Simulation summary

Formula, Space group, Case, Functional, Remark, Result
reduced-density amorphous InGaZnO4 (ρ = 5.53 g cm⁻³), -, "O atom (bonded to 2 In, 1 Ga and 1 Zn; 2.96 Å from the defect) at interstitial H (charge -1; as H on metal; nearest metals In at 1.9 Å, In at 2.3 Å, Ga at 3.2 Å, In at 3.2 Å and In at 3.3 Å)", LAK on r2SCAN geometries, such values missed their lab check; a learned potential made the glass; usually not the lowest form at this charge, C_Q(¹⁷O) -1.96 MHz
bare (111) face of copper, -, "bis(ethylcyclopentadienyl)ruthenium adsorbed on a full inhibitor layer of methanethiol (bound by MeSH → CH3S* + ½ H2; 6.1 per nm²), less one molecule per cell,, cell footprint 1.48 nm²", r2SCAN+rVV10, "not checked against measurements; the inhibitors move aside, over an unknown barrier", molecular ΔE_ads (negative for binding) -0.91 eV
polar orthorhombic (space group No. 29) Hf0.5Zr0.5O2 co-substituted with Al (12.5% of cation sites) and Si (6.25% of cation sites) plus compensating O-site vacancies (3.12% of O sites), -, "σ = 0, single SQS configuration, Hf13Zr13Al4Si2O62", r2SCAN, not checked against measurements; the polar phase is strongly distorted, a 5.261 Å; lattice constant b 4.985 Å; unit-cell parameter c 5.031 Å
surface reaction H2O(ads) + Br(ads) → HBr(ads) + OH(ads) on Mo(110), -, -, RPBE//rev-vdW-DF2, -, E_act vs. separately adsorbed reactants 1.45 eV
atomic hydrogen adsorbed as a layer on Ir(211), -, 1.09 nm² of surface per periodic cell, rev-vdW-DF2, -, surface work function at 23.8 adsorbates/nm² 5.04 eV; Bader net charge per adsorbed species (mean) at 23.8/nm² -0.06 e
RhCp(CO)2 adsorbed on Rh(111) precovered with 5.1 H per nm², -, 1.57 nm² of surface per periodic cell, RPBE//rev-vdW-DF2, the same calculation in rev-vdW-DF2 missed its lab check on clean surfaces; it may split as it lands, change in E_ads with respect to the pristine surface (positive = less strongly bound) 0.09 eV
amorphous indium gallium zinc oxide with an atomic ratio of In:Ga:Zn = 2:1:2, -, "O atom (bonded to 2 In and 1 Ga; 1.97 Å from the defect) at interstitial H (charge +1; as a hydroxyl; nearest metals Zn at 2.4 Å, Zn at 2.5 Å, In at 2.8 Å, Ga at 3.0 Å and In at 3.1 Å)", HSE06 on r2SCAN geometries, such values missed their lab check; a learned potential made the glass, C_Q(¹⁷O) 3.53 MHz
surface reaction SiI2OC(CH3)(CHC(CH3)(O))(ads) → SiIOC(CH3)(CHC(CH3)(O))(ads) + I(ads) on PtSi(011) with Si termination (b < a < c setting), -, -, RPBE//rev-vdW-DF2, not checked against measurements, "reaction energy E_rxn, non-interacting separate adsorbates -0.56 eV"
tetragonal Hf0.5Zr0.5O2 (P42/nmc) whose cation sites are 6.25% Y and 3.12% Ge and whose O sites are 1.56% vacant for charge compensation, -, "σ = 0, single SQS configuration, Zr15Hf14Y2GeO63", r2SCAN, the same calculation in r2SCAN+rVV10 missed its lab check, relative energy (polar Pca2_1 phase = 0) -2.7 meV per formula unit
gaseous NH⁺, -, "doublet, cation of: imidogen", PBE0-D3(BJ)//ωB97X-D3(BJ), a ground state's spin is unsure, electronic energy difference E(quartet) − E(doublet) -0.11 eV
bcc Ta(110) / Si-terminated fluorite CoSi2(111) junction, -, "bottom layer named first, 8:5 surface-cell coincidence, residual strain ≤ 0.8%, close-packed rows at 25° to those of the preceding crystal", RPBE, the same calculation in r2SCAN missed its lab check; an idealized interface, Wa for CoSi2 over Ta 3.21 J/m^2
"Cu2O(100) surface bearing 5.6 bridging OH groups per nm², representing the native oxide of copper", -, "reaction [C4H10O3P]* + Ru(tmm)(CO)3 → [C4H10O3P]Ru(tmm)(CO)2* + CO (Ru(tmm)(CO)3 = tricarbonyl(trimethylenemethane)ruthenium) at a full inhibitor layer of butylphosphonic acid (bound by BuPO3H2 + OH* → PC4H10O3* + H2O; 5.6 per nm²), less one molecule per cell,, lateral cell area 1.43 nm², under 10 Pa of gas", transition-state theory on rev-vdW-DF2//r2SCAN+rVV10, "not checked against measurements; from a constrained structure, not a true saddle; other bonds change too; the final products' energy is unknown; the reference layer relaxed to a lower form; with estimated vibrations", "log10(net TOF / s⁻¹) at 150 °C, without competing reactions -53.4; log10(net TOF / s⁻¹) at 250 °C, without competing reactions -43.4; log10(net TOF / s⁻¹) at 350 °C, without competing reactions -36.7"
HgBr2 in the solid state, -, "molecular crystal, space group Cmc21, 2 formula units per primitive cell", rev-vdW-DF2, -, "volumetric mass density 6.263 g/cm^3; shortest of the three unit-cell edge lengths 4.441 Å; middle lattice constant 6.915 Å; largest of the lattice parameters a, b and c 12.447 Å; lowest optical phonon frequency ω_opt(Γ) 14 cm-1"
Al, Fm-3m, "coherent twin interface on the (111) plane, εzz = −3% (z ∥ plane normal), enthalpy at the corresponding fixed σzz", LDA on r2SCAN geometries, not checked against measurements, fault energy per unit area 71.3 mJ/m²
m-HfO2, -, "nearest-neighbor Mg_Hf–Si_Hf pair, charge -2, atom: O with 1 Si at 1.64 Å, 1 Hf at 2.06 Å and 1 Mg at 2.08 Å, 1.6 Å from the defect", r2SCAN ΔSCF, such values missed their lab check, "ΔEB(O 1s) relative to the same site in the perfect lattice 0.20 eV; O 1s XPS chemical shift vs. the mean of all oxygen sites in the defect-free crystal -0.05 eV; initial-state term of ΔEB(O 1s) (defective minus perfect crystal, same site) -0.38 eV; final-state contribution to the O 1s core-level shift relative to the same site in the perfect crystal 0.58 eV"
tetragonal ZrO2 (P42/nmc) whose cation sites are 12.5% Y and 6.25% Si and whose O sites are 3.12% vacant for charge compensation, -, "σ = 0, single SQS configuration, Zr26Y4Si2O62", r2SCAN+rVV10, -, effective coordination number of O 3.2; average length of bonds to O 2.104 Å
amorphous Zr2Al2O7 network, -, "reaction Zr-O + HF → Zr-F + H-O of one molecule with one Zr-O bond, one Zr–O bond (2.12 Å, chosen for a low saddle-point energy), Zr under attack 6-fold coordinated by O, leaving O shared by 2 Al and 1 Zr at 108° and 130° to the bond", r2SCAN+rVV10, this method missed its lab check on reaction energies; a learned potential made the glass; other bonds change too; the search is unsure in glasses with a metal; the molecule falls apart with no barrier; the attacked bond doesn't fully break, energy of the product minus that of the free molecule plus the empty glass -1.05 eV
the gas-phase abstraction SiHCl3 + Cl → SiCl3 + HCl, -, -, transition-state theory with Eckart tunneling on PW6B95-D3(BJ)//ωB97X-D3(BJ), "overstated, as the saddle lies below the reactants", log10 of the bimolecular rate constant in cm³/(molecule·s) at 100 °C (high-pressure limit) -10.8; log10 of the bimolecular rate constant in cm³/(molecule·s) at 200 °C (high-pressure limit) -10.9; log10 of the bimolecular rate constant in cm³/(molecule·s) at 300 °C (high-pressure limit) -10.9; log10 of the bimolecular rate constant in cm³/(molecule·s) at 400 °C (high-pressure limit) -11.0
the gas-phase dissociative ionization e⁻ + TiCl3 → TiCl2 + Cl⁺ + 2 e⁻, -, -, CCSD(T)//ωB97X-D3(BJ), not checked against measurements, thermodynamic threshold (T = 0 K) 17.46 eV
quartz-type GeO2, -, "Ti_Ge center, growth conditions chosen to minimise the dopant's formation energy, chemical potentials of -4.72 eV (Ti) and 0 eV (Ge) referenced to the elements", r2SCAN with HSE06 band edges, not converged with the cell's size; not checked against measurements, "formation energy (charge +3, Fermi level at VBM) -1.46 eV"
gaseous Mn(O2CH)⁻, -, "sextet, anion of: (formato)manganese", ωB97X-D3(BJ), -, Mn partial atomic charge (Hirshfeld) -0.38 e; Hirshfeld charge on the formato ligand -0.62 e; integrated spin density on the Mn atom (Hirshfeld partitioning) 4.93; Hirshfeld spin population on the formato ligand 0.07
NaCl-type GaN with 16.7% Zn and 16.7% Hf substitution on the cation sublattice, -, "σ = 0, single SQS configuration, Ga32Zn8Hf8N48", r2SCAN+rVV10, not checked against measurements, a 4.303 Å
AlSb, F-43m, "In_Al center, electrically neutral", r2SCAN, -, In displacement from the ideal lattice site 0.01 Å
LaOs4B4, P42/n, r2SCAN structure, HSE06 + Boltzmann transport with a constant mean free path, not checked against measurements, "transverse ordinary magnetoresistance Δρ/ρ0 (three-axis mean, B × mean free path = 100 T·nm) 2.0 %; transverse ordinary magnetoresistance Δρ/ρ0 (three-axis mean, B × mean free path = 1000 T·nm) 42 %; orbital Δρ/ρ (B ∥ I, three-axis average, Bℓ = 100 T nm) 1.0 %; orbital Δρ/ρ (B ∥ I, three-axis average, Bℓ = 1000 T nm) 19 %"
diamond cubic Si, Fd-3m, "N on Si's site, charge +1, no free-carrier scattering, 1e20 defects/cm³", HSE06 (partly with r2SCAN force constants) + T-matrix and Boltzmann transport, the same calculation in r2SCAN missed its lab check on dopants that give free carriers, relative reduction in κph (300 K) 26 %; increase in thermal resistivity at 300 K 2.0 m K/kW
reaction Al(acac)(CH3)* → Al(acac)* + CH3* on Al/Co-terminated CoAl(110), -, acac: acetylacetonate, harmonic transition-state theory on optB88-vdW//rev-vdW-DF2, the same calculation in rev-vdW-DF2 missed its lab check on barriers, "log10(k_rev/s⁻¹) at 300 °C, per site at unit coverages 9.4"
amorphous indium gallium zinc oxide with an atomic ratio of In:Ga:Zn = 2:3:1, -, "Ga atom (with a share of the trapped electrons; neighbours O at 1.95, 1.98 and 2.02 Å; nearest metal In at 2.84 Å; 4.28 Å from the defect) at an O vacancy holding one H (charge -1; as H on metal; the missing O was bonded to 1 In and 2 Ga; nearest metals Ga at 1.6 Å, Ga at 2.2 Å, In at 2.5 Å, Ga at 2.7 Å and Ga at 3.5 Å)", HSE06 on r2SCAN geometries, "such values missed their lab check; a learned potential made the glass; it may ionize in a larger cell; metals trap two of the electrons, and in HSE06 such forms are almost never as stable as charge +1", ⁷¹Ga QCC (C_Q) -19.8 MHz; η (EFG) 0.59
gas-phase ligand-exchange reaction Co(CH2CHCH2)(CO)3 + SiH2Cl2 → CoH(CO)3 + SiHCl2CH2CHCH2, -, -, PW6B95-D3(BJ)//ωB97X-D3(BJ), "not checked against measurements; part of the path wasn't followed, so the barrier may be higher", "enthalpy of activation at 298 K (singlet pathway, from separated reactants) 102.2 kJ/mol"
"W(NtBu)2(NMe2)2 adsorbed on Si0.5Ge0.5(100)-(2×1), with one H on each dimer atom", -, "coverage 0.41 per nm², intact", ωB97M-V//r2SCAN+rVV10, not checked against measurements; one random arrangement of the alloy, Ead (negative values indicate attraction to the surface) -0.88 eV
aqueous-phase reaction of OH⁻ with GeH(GeH3)(OH)-GeH3 (Ge cluster model) that breaks the Ge-Ge bond, -, "with 3 extra explicit water molecules and 1 M etchant, via an associative route", ωB97M-V/SMD//B3LYP-D4, this method missed its lab check, electronic energy of the product complex relative to the isolated reactants -43.4 kJ/mol
"hydroxylated wurtzite ZnO(0001), with 5.6 bridging OH per nm²", -, "full inhibitor layer of (dimethylamino)trimethylsilane (bound by SiMe3(NMe2) + H* → SiC3H9* + C2H7N), 1.44 nm² cell, 2.8 molecules per nm²", r2SCAN+rVV10, this layer may not form, "mean surface-adsorbate Si-O bond length 1.63 Å; mean Bader charge of the largest adsorbed fragment of a molecule 0.80 e; Δμz of the cell relative to the uninhibited surface, with z along the outward normal and positive meaning positive end outward -0.60 e Å"
wurtzite GaN, P63mc, "P on N's site next to a vacancy of N, charge 0, spin 1/2, about Cs symmetry, nucleus: Ga with 3 N at 1.94 to 1.99 Å, with the most spin, mean of 2 alike", r2SCAN on HSE06 geometries, -, nuclear quadrupole coupling constant (NQCC) of gallium-69 26.3 MHz; spin density integrated over the atom's Voronoi cell 0.162 electrons